{"compound": "CoPt3", "space_group": "Pm-3m", "system": "Au substituting for Pt, 1 in 24", "method": "MVS", "density of states within about 0.4 eV of the Fermi level [states/eV per atom]": 1.061, "spin polarisation near the Fermi level [%]": -66.02, "largest spin moment on one atom [μB]": 2.287}